Y2IrAuC in P4/mmm, No. 123; DFT-LDA; DOS within ~0.2 eV of EF: 0.316 states/eV per atom
SrHfNb2O8 in C2/m, No. 12; r2SCAN meta-GGA; CBM effective mass: 1.03 m_e
Sn3InN in Pm-3m; HISS; frequency of the lowest Γ-point optical mode (negative values denote imaginary frequencies): -265.5 cm-1
Cd3SnSe4 in I-42m, No. 121; mBEEF; ΔEf: -0.52 eV atom⁻¹
CuGaSeS in Cc, No. 9; PET-OMat-S (machine-learned potential); bulk modulus B0: 67 GPa
Mg2Cd3S5 in I-4m2, No. 119; PET-OMAD-S (machine-learned potential) (remark: without LO-TO splitting); highest optical phonon frequency at Γ: 381 cm-1
MnCo2Ga3 in P4/mmm, No. 123, biaxially strained by -2.4% in the (110) plane; GGA-PBEsol; frequency of the lowest Γ-point optical mode (negative values denote imaginary frequencies): 110.5 cm-1
InTaSe4 in P2/c; r2SCAN meta-GGA; ΔEf: -0.65 eV atom⁻¹
K2PBr5 in I4mm, No. 107; r2SCAN+D3(BJ); CBM effective mass: 0.55 m_e
Sc6Ga2N in Fm-3m, +1% biaxial strain in the (001) plane; LDA (VWN); DOS within ~0.2 eV of EF: 0.864 states/eV per atom
Al2Se5 in C2/m, -3% uniaxial strain along [010], other dimensions held; DFT-LDA; calculated energy gap: 1.30 eV
CaBi2O6 in P-31m, No. 162; r2SCAN meta-GGA; mean atomic volume: 14.7 Å^3/atom
Sr2Cu2GeSi in P4mm, No. 99; PET-OMat-S (machine-learned potential); frequency of the lowest Γ-point optical mode (negative values denote imaginary frequencies): 65.16 cm-1
Cs6OTe2 in P-3m1, No. 164; AM05; CBM effective mass: 0.29 m_e
Mg2Ta2O7 in C2/m; SCAN+rVV10; calculated Eg^dir: 4.503 eV
Sn2GeSi5 in Cmm2, No. 35; GGA-PBEsol; bulk modulus B0: 73 GPa
YGe2 in I4/mmm, No. 139; HSE06 hybrid DFT; mean atomic volume: 23.1 Å^3/atom
Nb4AsP3 in Pmm2, No. 25, biaxially strained by -1.5% in the (001) plane; GGA-PBEsol; frequency of the lowest Γ-point optical mode (negative values denote imaginary frequencies): 84.39 cm-1
ThTeF2 in Pmmn, No. 59, uniaxial ε_[001] = -2.4%, ε⊥ = 0; r2SCAN meta-GGA (remark: without LO-TO splitting); highest optical phonon frequency at Γ: 392 cm-1
RhCu2Al4 in R-3m, No. 166; SevenNet-l3i5 (machine-learned potential) (remark: without LO-TO splitting); highest optical phonon frequency at Γ: 348 cm-1
CaMgPt2Al in I-4m2, No. 119; PET-OMAD-S (machine-learned potential); frequency of the lowest Γ-point optical mode (negative values denote imaginary frequencies): 91.01 cm-1
YCu4Ag in F-43m; GGA-PBEsol; bulk modulus B0: 125 GPa
Cu2Pt3 in P-3m1, No. 164; r2SCAN meta-GGA; mean atomic volume: 14.9 Å^3/atom
In3As2Sb in P31m, No. 157; GGA-PBEsol; mean atomic volume: 30.3 Å^3/atom